First-principles data

[DFT (r2SCAN)] a-InZnO (In:Zn = 1:5), O atom (neighbours Zn at 1.93 Å (which has 4 O), Zn at 1.96 Å (4 O), Zn at 2.00 Å (4 O), In at 2.15 Å (5 O)), defect-free, melt-quenched sample 3 (remark: not checked against measurements; a learned potential made the glass): O 1s BE shift (initial state only) vs. mean O BE of the defect-free film = -0.11 eV